| Formula | Case | Functional | Remark | Transition level above valence band of 4H-SiC (0/-2) [eV] |
|---|---|---|---|---|
| C on Si's site near the interface of SiO2 on the polar faces of 4H-SiC | 0.8 Å into the 4H-SiC from interface 1, the Si face, (0001), of 4H-SiC against SiO2 | DFT-r2SCAN | one site in one model; the same calculation in HSE06 missed its lab check | 2.49 |